DFT results

r²SCAN+U+rVV10 run on TiVBr2Cl2 in P2/m, no. 10 (remark: the magnetic order is undecided) finished: magnetization M = 0.17 μ_B/atom
DFT-r2SCAN run on Ba2MgFeO6 in Fm-3m, no. 225 finished: magnetization M = 0.40 μ_B/atom
DFT-PBE run on TaMnCo2As2 in Pmn21, no. 31 finished: magnetization M = 0.65 μ_B/atom
DFT-PBE run on Tl5Hf2F13 in P2/m, no. 10 finished: magnetization M = 0.00 μ_B/atom
DFT-r2SCAN run on argyrodite Li6O(PO4)Cl finished: magnetization M = 0.00 μ_B/atom
DFT-r2SCAN run on Al17Mo4S32 in R3m, no. 160 (remark: the magnetic order is undecided) finished: magnetization M = 0.02 μ_B/atom
DFT-r2SCAN run on NaCaP3O9 in P-1, no. 2 finished: magnetization M = 0.00 μ_B/atom
r²SCAN+rVV10 run on Th3Si4I2 in P-3m1, no. 164 finished: magnetization M = 0.00 μ_B/atom
DFT-r2SCAN run on ScMnPd2 in Fm-3m, no. 225 finished: magnetization M = 1.13 μ_B/atom
DFT-r2SCAN run on LuThPd2 in Pmc21 finished: magnetization M = 0.00 μ_B/atom
DFT-r2SCAN run on Sc3Au4Al2 in Amm2, no. 38 finished: magnetization M = 0.00 μ_B/atom
r²SCAN+U run on KMoN2F4 in Cm finished: magnetization M = 0.00 μ_B/atom
r²SCAN+rVV10 run on Ag3SbTe3 in R3c finished: magnetization M = 0.00 μ_B/atom
DFT-PBE run on Nb3Au2 in I4/mmm, no. 139 finished: magnetization M = 0.00 μ_B/atom
r²SCAN+rVV10 run on NH4Br2 in I4mm finished: magnetization M = 0.00 μ_B/atom
DFT-r2SCAN run on BaPd3Pb2 in P6/mmm, no. 191 finished: magnetization M = 0.00 μ_B/atom
HSE06+D3 run on vanadium oxydifluoride (VOF2) in P4mm, no. 99 finished: magnetization M = 0.00 μ_B/atom
DFT-HSE06 run on LBO (lithium triborate) finished: magnetization M = 0.00 μ_B/atom
r²SCAN+U run on MnB2O4 in Pbcn, no. 60 finished: magnetization M = 0.00 μ_B/atom
DFT-r2SCAN run on LiMn4O5 in C2/m finished: magnetization M = 0.00 μ_B/atom
r²SCANh run on weberite-type La3TaO7 finished: magnetization M = 0.00 μ_B/atom
DFT-PBE run on Cr4B9 in R3m, no. 160 finished: magnetization M = 0.00 μ_B/atom
DFT-r2SCAN run on CuCr2Se2SCl in P41, no. 76 finished: magnetization M = 0.86 μ_B/atom
DFT-r2SCAN run on Mg2SiN3 in Cmc21 finished: magnetization M = 0.17 μ_B/atom
DFT-r2SCAN run on RbLiSi2O5 in P21/c finished: magnetization M = 0.00 μ_B/atom
DFT-r2SCAN run on Tc3AlC in Pm-3m, no. 221 finished: magnetization M = 0.00 μ_B/atom
DFT-r2SCAN run on RbMoF4 in P4/mbm, no. 127 finished: magnetization M = 0.00 μ_B/atom
DFT-r2SCAN run on Sr2CuO2(OH)2 in C2/m, no. 12 finished: magnetization M = 0.00 μ_B/atom
DFT-HSE06 run on AgAl3Te5 in P1 finished: magnetization M = 0.00 μ_B/atom
DFT-PBE run on lithium barium phosphate (LiBaPO4) in Cc, no. 9 finished: magnetization M = 0.00 μ_B/atom
DFT-PBE run on CsTlTe2 in I4/mcm, no. 140 finished: magnetization M = 0.00 μ_B/atom
DFT-r2SCAN run on Li5Ga2 in C2/m, no. 12 finished: magnetization M = 0.00 μ_B/atom